Relaxed structures from a DFT study of S on Sb's site at the Ga core of the 30° Shockley partial in GaSb (F-43m)

They can include metastable forms and reference structures, such as a clean host or a free molecule. Learned potentials proposed many of the starting structures, and made any amorphous part.

The defect in the dipole's cell (Ga288SSb287, charge -1), relaxed in r2SCAN:
576
Lattice="23.1983 -21.2788 1.0439 21.9976 21.2788 -0.9209 0 0 17.3492" pbc="T T T"
Sb 13.518 10.187 -0.392
Ga 16.033 11.083 -0.257
Ga 31.076 11.062 -0.31
Sb 18.604 6.64 -0.191
Sb 26.129 6.623 -0.16
Ga 21.114 7.512 -0.156
Ga 28.622 7.505 -0.218
Sb 21.087 10.167 -0.171
Sb 28.592 10.155 -0.223
Ga 23.593 11.045 -0.166
Sb 16.059 13.76 -0.246
Ga 26.094 14.587 -0.162
Sb 23.711 3.083 -0.07
Ga 18.672 3.985 -0.112
Ga 26.202 3.971 -0.1
Sb 23.595 13.702 -0.13
Ga 18.59 14.603 -0.148
Sb 26.123 17.242 -0.081
Sb 18.663 17.261 -0.055
Ga 21.18 18.159 -0.028
Sb 21.346 -0.45 0.079
Ga 23.836 0.431 0.056
Ga 16.462 0.45 0.072
Sb 14.019 -0.485 0.171
Ga 14.039 -3.144 0.318
Ga 29.071 -3.097 0.259
Sb 34.226 -3.887 0.43
Ga 11.61 -6.825 0.506
Ga 34.207 -6.569 0.539
Sb 11.628 -4.213 0.515
Sb 9.081 -7.586 0.643
Ga 6.611 -3.136 0.777
Ga 36.758 -3.032 0.929
Sb 6.646 -0.46 0.937
Ga 4.211 0.477 1.044
Sb 44.554 -0.451 1.157
Ga 42.068 0.462 1.222
Sb 36.901 -0.38 1.329
Sb 4.56 3.117 1.287
Ga 7.116 3.982 1.355
Sb 7.179 6.644 1.468
Ga 37.304 4.057 1.618
Sb 37.354 6.696 1.654
Ga 9.717 7.499 1.686
Sb 12.367 3.038 1.84
Sb 34.822 3.223 1.833
Ga 32.362 7.556 1.799
Sb 32.344 10.196 1.828
Ga 12.254 11.096 1.753
Sb 14.81 6.636 1.867
Sb 29.888 6.633 1.938
Sb 17.307 10.192 1.925
Sb 10.364 -0.673 2.018
Ga 14.866 3.975 1.972
Ga 29.948 3.979 2.005
Sb 22.374 6.625 2.022
Ga 17.323 7.528 1.959
Ga 24.875 7.504 2.012
Sb 24.843 10.157 1.999
Ga 27.341 11.037 1.955
Ga 19.825 11.056 1.993
Sb 19.839 13.715 2.024
Sb 27.333 13.687 1.988
Ga 22.349 14.599 2.046
Sb 32.513 -0.441 2.135
Sb 19.946 3.094 2.08
Sb 27.466 3.086 2.068
Ga 22.446 3.971 2.088
Sb 22.401 17.256 2.133
Ga 24.907 18.152 2.114
Sb 25.143 -0.455 2.212
Ga 27.636 0.433 2.163
Ga 22.76 -17.266 2.334
Sb 17.615 -0.449 2.3
Ga 12.737 0.437 2.289
Ga 20.102 0.445 2.252
Sb 20.251 -18.161 2.372
Sb 22.83 -14.611 2.421
Ga 25.344 -13.727 2.431
Ga 22.834 -6.641 2.437
Sb 22.774 -3.987 2.37
Ga 17.755 -3.101 2.403
Ga 25.276 -3.108 2.372
Ga 17.847 -13.705 2.492
Sb 17.854 -11.057 2.52
Sb 25.368 -11.07 2.463
Ga 20.353 -10.175 2.469
Ga 27.885 -10.191 2.51
Sb 20.331 -7.523 2.456
Sb 27.878 -7.531 2.486
Ga 15.316 -6.661 2.543
Sb 15.275 -4.009 2.494
Sb 30.352 -3.982 2.471
Ga 32.86 -3.057 2.529
Ga 30.393 -6.642 2.569
Ga 10.339 -3.261 2.624
Sb 32.942 -11.1 2.676
Ga 12.848 -10.217 2.665
Sb 12.835 -7.577 2.699
Sb 35.477 -7.502 2.738
Ga 34.797 0.709 2.652
Ga 7.829 -6.719 2.831
Sb 7.845 -4.076 2.892
Ga 38.004 -6.645 2.973
Ga 8.099 0.452 2.998
Sb 38.061 -3.983 3.063
Ga 40.607 -3.125 3.165
Sb 3.029 -0.459 3.209
Ga 0.552 0.457 3.266
Sb 40.872 -0.469 3.384
Ga 38.413 0.417 3.45
Sb 8.425 3.069 3.51
Sb 38.534 3.095 3.725
Ga 36.111 7.559 3.847
Ga 10.996 3.879 3.935
Sb 10.993 6.571 3.886
Sb 13.517 10.18 3.949
Ga 33.617 4.174 3.995
Sb 33.59 6.779 3.984
Ga 13.511 7.5 4.011
Ga 31.097 11.046 4.027
Sb 18.596 6.638 4.146
Ga 28.635 7.517 4.114
Sb 28.6 10.166 4.112
Ga 16.037 11.065 4.089
Sb 16.059 13.733 4.113
Sb 16.156 3.091 4.182
Sb 31.205 3.092 4.158
Ga 18.667 3.979 4.23
Ga 26.207 3.968 4.234
Sb 26.143 6.623 4.175
Ga 21.108 7.51 4.183
Sb 21.086 10.168 4.163
Ga 23.592 11.051 4.171
Sb 23.603 13.709 4.202
Ga 18.582 14.598 4.197
Ga 26.107 14.595 4.173
Ga 31.273 0.412 4.314
Sb 23.718 3.086 4.264
Sb 18.639 17.256 4.291
Sb 26.156 17.254 4.251
Ga 21.157 18.152 4.317
Sb 28.807 -0.457 4.393
Sb 21.403 -0.45 4.404
Ga 16.298 0.447 4.442
Ga 23.891 0.435 4.378
Sb 23.986 -18.163 4.496
Ga 26.511 -17.267 4.508
Ga 21.512 -3.102 4.531
Ga 19.016 -17.263 4.562
Sb 19.082 -14.609 4.64
Sb 26.591 -14.61 4.602
Ga 21.583 -13.722 4.6
Sb 21.599 -11.066 4.633
Ga 24.107 -10.184 4.63
Sb 24.089 -7.529 4.615
Ga 26.6 -6.653 4.641
Ga 19.078 -6.643 4.628
Sb 19.021 -3.992 4.567
Sb 26.543 -3.998 4.564
Ga 29.049 -3.103 4.604
Sb 13.8 -0.482 4.563
Ga 29.118 -13.731 4.67
Sb 29.155 -11.066 4.692
Ga 16.606 -10.181 4.702
Sb 16.585 -7.534 4.695
Ga 14.014 -3.127 4.661
Sb 14.12 -11.088 4.796
Ga 31.681 -10.182 4.819
Sb 31.697 -7.505 4.761
Sb 34.244 -3.882 4.761
Ga 11.549 -6.653 4.856
Ga 34.215 -6.567 4.868
Sb 11.526 -3.984 4.869
Sb 9.076 -7.584 4.982
Ga 6.668 -3.146 5.106
Ga 36.807 -3.08 5.24
Sb 6.897 -0.48 5.211
Ga 34.898 0.695 5.167
Ga 4.393 0.452 5.334
Sb 44.5 -0.458 5.542
Ga 42.028 0.456 5.618
Sb 4.581 3.108 5.615
Sb 37.188 -0.459 5.659
Ga 7.127 3.974 5.675
Sb 7.188 6.64 5.794
Ga 37.336 4.061 5.916
Sb 37.364 6.697 5.991
Ga 9.723 7.497 6.018
Sb 34.872 3.191 6.074
Ga 12.253 11.098 6.09
Sb 12.326 3.024 6.194
Sb 14.798 6.622 6.211
Ga 32.356 7.567 6.193
Sb 32.343 10.203 6.194
Ga 14.846 3.954 6.316
Ga 29.936 3.987 6.305
Sb 29.881 6.64 6.279
Ga 17.316 7.515 6.301
Ga 24.879 7.501 6.343
Sb 17.306 10.179 6.27
Sb 24.842 10.155 6.333
Ga 19.824 11.049 6.33
Ga 27.34 11.031 6.294
Sb 27.327 13.68 6.329
Sb 32.749 -0.379 6.407
Sb 19.955 3.093 6.414
Sb 27.459 3.087 6.412
Ga 22.453 3.97 6.425
Sb 22.378 6.624 6.355
Sb 19.844 13.708 6.359
Ga 22.354 14.597 6.38
Ga 24.917 18.158 6.438
Ga 20.132 0.444 6.549
Sb 22.411 17.255 6.461
Sb 17.651 -0.455 6.572
Sb 25.106 -0.458 6.585
Ga 27.584 0.435 6.559
Sb 20.239 -18.161 6.715
Ga 22.748 -17.264 6.678
Sb 22.768 -3.989 6.714
Ga 17.76 -3.107 6.727
Ga 25.268 -3.109 6.714
Sb 22.825 -14.609 6.761
Ga 17.854 -13.702 6.825
Ga 25.337 -13.719 6.771
Sb 25.369 -11.062 6.801
Ga 20.353 -10.175 6.81
Sb 20.328 -7.523 6.8
Sb 27.887 -7.521 6.822
Ga 22.829 -6.642 6.78
Sb 15.281 -4.016 6.814
Sb 30.374 -3.96 6.8
Ga 32.884 -3.014 6.845
Ga 12.576 0.427 6.784
Sb 17.855 -11.056 6.861
Ga 27.887 -10.182 6.85
Ga 15.324 -6.667 6.869
Ga 30.406 -6.625 6.901
Sb 32.942 -11.101 7.013
Ga 12.852 -10.229 6.967
Sb 12.842 -7.588 6.965
Sb 35.47 -7.5 7.078
Ga 10.307 -3.255 7.146
Ga 7.822 -6.731 7.175
Ga 37.998 -6.651 7.325
Sb 7.82 -4.091 7.262
Sb 38.047 -3.988 7.425
Ga 40.588 -3.123 7.516
Sb 3.082 -0.45 7.482
Ga 7.927 0.477 7.497
Ga 0.601 0.457 7.567
Sb 10.287 -0.665 7.758
Sb 40.774 -0.46 7.782
Ga 38.304 0.486 7.92
Sb 8.385 3.087 7.865
Sb 38.508 3.141 8.081
Sb 10.983 6.58 8.23
Ga 36.113 7.556 8.187
Ga 10.973 3.89 8.285
Ga 33.644 3.992 8.304
Sb 33.632 6.65 8.314
Sb 13.516 10.186 8.287
Ga 13.504 7.506 8.35
Ga 16.037 11.067 8.432
Ga 31.078 11.056 8.371
Sb 16.174 3.087 8.515
Sb 31.175 3.124 8.484
Sb 18.604 6.64 8.483
Sb 26.132 6.622 8.516
Ga 21.114 7.511 8.517
Ga 28.625 7.503 8.458
Sb 21.087 10.167 8.501
Sb 28.593 10.153 8.452
Ga 23.592 11.045 8.507
Sb 16.065 13.738 8.459
Sb 23.594 13.702 8.541
Ga 18.592 14.596 8.532
Ga 26.093 14.587 8.511
Ga 31.422 0.487 8.559
Sb 23.715 3.082 8.607
Ga 18.674 3.985 8.562
Ga 26.205 3.969 8.577
Sb 26.121 17.242 8.59
Sb 18.666 17.254 8.616
Sb 28.931 -0.446 8.695
Ga 16.462 0.45 8.746
Ga 23.843 0.43 8.739
Ga 21.183 18.155 8.65
Sb 23.996 -18.163 8.827
Ga 26.521 -17.267 8.837
Sb 14.019 -0.485 8.844
Sb 21.351 -0.45 8.758
Ga 19.012 -17.265 8.908
Sb 26.596 -14.61 8.931
Ga 21.58 -13.723 8.94
Sb 19.007 -3.989 8.908
Sb 26.555 -3.987 8.897
Ga 21.5 -3.102 8.872
Ga 29.064 -3.097 8.932
Sb 19.077 -14.61 8.981
Ga 29.125 -13.739 9.002
Sb 21.602 -11.067 8.971
Sb 29.156 -11.071 9.027
Ga 16.595 -10.188 9.041
Ga 24.109 -10.182 8.968
Sb 16.569 -7.537 9.038
Sb 24.098 -7.526 8.951
Ga 19.064 -6.643 8.969
Ga 26.609 -6.644 8.976
Ga 14.04 -3.145 8.992
Sb 14.099 -11.073 9.138
Sb 31.691 -7.503 9.099
Sb 34.219 -3.877 9.1
Ga 31.68 -10.182 9.156
Ga 11.61 -6.825 9.18
Ga 34.207 -6.562 9.208
Sb 11.628 -4.213 9.189
Sb 9.082 -7.59 9.32
Ga 6.61 -3.135 9.449
Ga 36.765 -3.068 9.59
Sb 6.644 -0.459 9.608
Ga 4.209 0.478 9.715
Sb 44.559 -0.457 9.867
Ga 42.073 0.449 9.933
Sb 4.559 3.118 9.961
Ga 7.116 3.985 10.03
Sb 36.974 -0.426 10.081
Sb 7.179 6.647 10.143
Ga 37.317 4.034 10.302
Sb 37.359 6.678 10.339
Ga 9.716 7.504 10.362
Ga 12.255 11.106 10.429
Sb 12.363 3.04 10.516
Sb 34.836 3.197 10.514
Sb 14.809 6.635 10.543
Ga 32.369 7.544 10.488
Sb 32.347 10.187 10.51
Ga 14.865 3.974 10.644
Sb 29.89 6.633 10.617
Ga 17.325 7.521 10.638
Sb 17.31 10.183 10.611
Ga 27.34 11.036 10.629
Sb 10.363 -0.672 10.686
Sb 27.47 3.085 10.748
Ga 29.95 3.98 10.684
Sb 22.374 6.625 10.695
Ga 24.874 7.504 10.685
Sb 24.842 10.157 10.672
Ga 19.826 11.051 10.668
Sb 19.844 13.71 10.701
Sb 27.333 13.687 10.66
Ga 22.353 14.594 10.722
Sb 32.54 -0.422 10.819
Sb 19.946 3.093 10.754
Ga 22.446 3.971 10.762
Sb 22.407 17.251 10.808
Ga 24.912 18.15 10.788
Sb 25.154 -0.454 10.897
Ga 20.101 0.444 10.926
Ga 27.653 0.433 10.858
Sb 20.249 -18.169 11.05
Ga 22.756 -17.268 11.013
Sb 22.775 -3.987 11.046
Ga 25.277 -3.107 11.049
Sb 17.614 -0.449 10.975
Ga 12.736 0.438 10.96
Sb 22.828 -14.613 11.096
Ga 25.341 -13.727 11.107
Sb 25.367 -11.07 11.138
Ga 20.352 -10.178 11.144
Sb 20.332 -7.525 11.132
Ga 22.834 -6.641 11.113
Sb 30.35 -3.978 11.141
Ga 17.755 -3.102 11.077
Ga 17.849 -13.711 11.168
Sb 17.854 -11.063 11.196
Ga 27.883 -10.189 11.185
Sb 27.879 -7.529 11.16
Ga 15.316 -6.662 11.217
Ga 30.393 -6.637 11.242
Sb 15.275 -4.01 11.168
Ga 32.851 -3.041 11.194
Ga 12.848 -10.22 11.336
Ga 10.338 -3.26 11.296
Ga 34.866 0.665 11.288
Sb 32.943 -11.093 11.353
Sb 12.835 -7.579 11.372
Sb 35.478 -7.488 11.412
Ga 7.827 -6.717 11.504
Sb 7.843 -4.075 11.564
Ga 38.003 -6.634 11.669
Sb 38.075 -3.956 11.742
Ga 8.1 0.454 11.668
Ga 40.629 -3.137 11.845
Sb 3.046 -0.462 11.889
Ga 0.574 0.455 11.952
Sb 40.854 -0.482 12.116
Ga 38.373 0.382 12.242
Sb 8.425 3.07 12.185
Sb 38.516 3.073 12.443
Ga 36.108 7.563 12.516
Ga 10.994 3.882 12.611
Sb 10.992 6.574 12.562
Sb 13.517 10.184 12.623
Ga 33.639 4.131 12.687
Sb 33.601 6.746 12.669
Ga 13.511 7.503 12.686
Ga 31.094 11.05 12.699
Sb 31.211 3.094 12.841
Sb 18.596 6.633 12.824
Sb 26.141 6.624 12.849
Ga 28.633 7.517 12.789
Sb 21.087 10.166 12.839
Sb 28.598 10.167 12.787
Ga 23.593 11.048 12.845
Ga 16.035 11.068 12.769
Sb 16.062 13.741 12.796
Ga 26.109 14.593 12.848
Sb 16.153 3.091 12.856
Sb 23.717 3.086 12.939
Ga 18.665 3.975 12.904
Ga 26.206 3.97 12.91
Ga 21.108 7.509 12.857
Sb 23.606 13.706 12.878
Ga 18.59 14.59 12.876
Sb 26.159 17.252 12.925
Ga 31.333 0.421 13.021
Sb 18.653 17.247 12.971
Ga 21.169 18.145 12.995
Sb 21.401 -0.45 13.078
Sb 28.854 -0.45 13.084
Ga 16.294 0.447 13.115
Ga 23.887 0.435 13.053
Sb 23.992 -18.164 13.17
Ga 19.014 -17.289 13.244
Ga 26.514 -17.264 13.183
Sb 19.021 -3.992 13.242
Sb 26.549 -3.994 13.239
Ga 21.512 -3.102 13.206
Sb 13.796 -0.481 13.237
Sb 19.075 -14.627 13.317
Sb 26.594 -14.608 13.276
Ga 21.578 -13.731 13.275
Ga 29.12 -13.725 13.346
Sb 21.597 -11.072 13.308
Ga 24.106 -10.186 13.304
Sb 24.092 -7.529 13.29
Ga 26.604 -6.651 13.315
Ga 19.078 -6.644 13.302
Ga 14.013 -3.126 13.334
Ga 29.056 -3.099 13.28
Sb 29.159 -11.06 13.364
Ga 16.605 -10.182 13.375
Sb 16.585 -7.534 13.37
Sb 31.708 -7.486 13.431
Sb 34.253 -3.829 13.422
Sb 14.118 -11.085 13.468
Ga 31.686 -10.168 13.496
Ga 11.547 -6.65 13.527
Ga 34.232 -6.538 13.544
Sb 11.524 -3.982 13.542
Sb 9.075 -7.581 13.655
Ga 6.67 -3.145 13.78
Ga 35.046 0.634 13.807
Ga 36.815 -2.966 13.904
Sb 6.91 -0.481 13.886
Ga 4.411 0.452 14.009
Sb 44.52 -0.466 14.223
S 37.218 -0.41 14.291
Ga 42.057 0.459 14.3
Sb 4.585 3.108 14.287
Ga 7.128 3.978 14.35
Sb 7.191 6.643 14.467
Ga 37.331 4.108 14.599
Sb 37.363 6.732 14.668
Ga 9.724 7.503 14.694
Sb 34.911 3.141 14.768
Ga 12.256 11.105 14.764
Sb 12.324 3.026 14.871
Sb 14.797 6.622 14.886
Ga 32.354 7.568 14.859
Sb 17.307 10.178 14.945
Sb 32.342 10.204 14.863
Ga 14.843 3.954 14.991
Ga 29.936 3.988 14.985
Sb 22.377 6.625 15.03
Sb 29.88 6.641 14.954
Ga 17.315 7.513 14.977
Ga 24.876 7.502 15.017
Sb 24.842 10.155 15.009
Ga 19.826 11.047 15.006
Ga 27.339 11.032 14.968
Sb 19.849 13.705 15.038
Sb 27.327 13.681 15.005
Sb 32.845 -0.385 15.105
Sb 19.952 3.093 15.089
Sb 27.458 3.088 15.086
Ga 22.45 3.971 15.098
Ga 22.359 14.593 15.056
Sb 22.417 17.25 15.14
Ga 24.923 18.156 15.113
Sb 17.646 -0.454 15.245
Ga 20.127 0.443 15.222
Ga 27.586 0.434 15.228
Sb 25.108 -0.458 15.255
Sb 20.254 -18.162 15.393
Ga 22.762 -17.261 15.353
Sb 22.828 -14.607 15.436
Ga 25.34 -13.717 15.445
Sb 22.77 -3.988 15.389
Ga 17.758 -3.106 15.401
Ga 25.271 -3.11 15.389
Ga 17.861 -13.696 15.499
Sb 17.858 -11.051 15.535
Sb 25.372 -11.061 15.475
Ga 20.356 -10.172 15.484
Ga 27.89 -10.18 15.523
Sb 20.33 -7.521 15.474
Sb 27.893 -7.519 15.496
Ga 15.322 -6.665 15.542
Ga 22.831 -6.641 15.454
Sb 15.279 -4.014 15.488
Sb 30.382 -3.959 15.474
Ga 32.893 -3.021 15.532
Ga 12.574 0.428 15.46
Ga 12.848 -10.222 15.638
Sb 12.839 -7.583 15.637
Ga 30.412 -6.623 15.575
Sb 32.945 -11.095 15.686
Sb 35.47 -7.488 15.751
Ga 7.821 -6.728 15.848
Ga 10.307 -3.254 15.821
Sb 7.819 -4.089 15.937
Ga 37.981 -6.595 15.974
Sb 38.047 -3.901 16.094
Ga 40.604 -3.116 16.186
Sb 3.102 -0.454 16.153
Ga 0.628 0.458 16.235
Ga 7.929 0.477 16.175
Sb 10.288 -0.665 16.439
Sb 40.726 -0.451 16.411
Ga 38.238 0.5 16.512
Sb 8.385 3.088 16.537
Sb 38.5 3.154 16.741
Sb 10.985 6.579 16.902
Ga 36.102 7.577 16.862
Ga 10.971 3.891 16.964
Ga 33.645 3.994 16.971
Sb 33.629 6.654 16.976
Ga 13.505 7.507 17.025
Ga 31.435 0.478 17.224
Sb 16.173 3.088 17.19
Sb 31.179 3.118 17.156
Sb 28.935 -0.447 17.356
Sb 24.006 -18.162 17.5
Ga 26.528 -17.266 17.51
Ga 21.499 -3.102 17.545
Ga 19.018 -17.265 17.577
Sb 26.599 -14.61 17.605
Ga 21.581 -13.723 17.615
Sb 21.603 -11.066 17.646
Ga 24.111 -10.182 17.643
Sb 24.1 -7.525 17.625
Ga 19.064 -6.641 17.642
Ga 26.612 -6.644 17.649
Sb 19.006 -3.988 17.582
Sb 26.559 -3.987 17.572
Sb 19.076 -14.608 17.655
Ga 29.127 -13.739 17.676
Sb 29.158 -11.072 17.701
Ga 16.594 -10.183 17.714
Sb 16.569 -7.533 17.711
Sb 14.095 -11.057 17.81
Ga 31.682 -10.183 17.831
Sb 31.691 -7.506 17.775
